Simulation summary

HSE06 hybrid DFT gives RhPt2Cu4Ni [I4/mmm] (-1.5% biaxial strain in the (001) plane, other dimensions held) a N(E) within ~0.2 eV of EF of 0.591 states/eV per atom, a strain energy of 7.772 meV atom⁻¹ and a mean in-plane stress (negative in compression) of -6.715 GPa.
r2SCAN meta-GGA predicts that V2Pd3 [I4/mmm] (ε_[110] = +1.5%, uniaxial) has a N(E) within ~0.2 eV of EF of 0.972 states/eV per atom, a strain energy of 1.040 meV atom⁻¹ and a tension-positive uniaxial stress of 1.742 GPa.
GGA-PBEsol predicts that LaYSbBi [R3m] has a N(E) within ~0.2 eV of EF of 0.164 states/eV per atom, an average Fermi velocity of 6.055 10⁵ m/s, a shear modulus (VRH average) of 31.49 GPa, a VRH-averaged elastic modulus E of 80.13 GPa, an elastic stiffness constant C11 of 99.12 GPa and an elastic stiffness constant C12 of 30.88 GPa.
r2SCAN meta-GGA gives CoNi3Se4 [P-43m] (-1% biaxial strain parallel to (110)) a N(E) within ~0.2 eV of EF of 0.616 states/eV per atom, a spin polarisation of the electronic states near the Fermi level of 48.82 %, a maximum spin magnetic moment on a single atom of 1.657 μB, a local orbital moment on the most magnetic species of 0.064 μB, a strain energy of 1.028 meV atom⁻¹ and a mean in-plane stress (negative in compression) of -0.887 GPa.
LAK predicts that AgCl4 [C2/m] (remark: doubtful) has a N(E) within ~0.2 eV of EF of 0.609 states/eV per atom.
DFT-LDA gives SrBi2Se6 [P-31m] a N(E) within ~0.2 eV of EF of 0.526 states/eV per atom.
r2SCAN+D3(BJ) gives face-centered cubic gold (ε_[110] = -1.2%, uniaxial) a N(E) within ~0.2 eV of EF of 0.267 states/eV per atom and an average Fermi velocity of 14.32 10⁵ m/s.
HSE12s gives TiW2Al5 [P4/mmm] a N(E) within ~0.2 eV of EF of 0.338 states/eV per atom.
r2SCAN meta-GGA gives Ca8Pt [Fm-3m] (in the Ca8Co lattice) (remark: doubtful) a N(E) within ~0.2 eV of EF of 0.840 states/eV per atom.
PBEsol+SOC predicts that AuPd4In [Cmmm] has a N(E) within ~0.2 eV of EF of 0.451 states/eV per atom.
rVV10 gives AuGaSeTe [R3m] (in the TlGaSeTe lattice) a N(E) within ~0.2 eV of EF of 0.606 states/eV per atom.
optB88-vdW gives Hf3S5Te [P3m1] a N(E) within ~0.2 eV of EF of 0.204 states/eV per atom.
r2SCAN meta-GGA gives NbMoN2 [R-3m] a N(E) within ~0.2 eV of EF of 0.671 states/eV per atom and an average Fermi velocity of 5.274 10⁵ m/s.
GGA-PBEsol gives CuNi5Al2 [I4/mmm] a N(E) within ~0.2 eV of EF of 0.754 states/eV per atom.
GGA-PBEsol gives MgScAl6 [P4/mmm] a N(E) within ~0.2 eV of EF of 0.408 states/eV per atom, a shear modulus (VRH average) of 52.53 GPa, a VRH-averaged elastic modulus E of 129.5 GPa, an elastic stiffness constant C11 of 151.7 GPa, an elastic stiffness constant C12 of 42.28 GPa and an elastic stiffness constant C13 of 47.40 GPa.
rev-vdW-DF2 predicts that TiSnPtSe6 [R3] (at 1 GPa) has a N(E) within ~0.2 eV of EF of 0.438 states/eV per atom.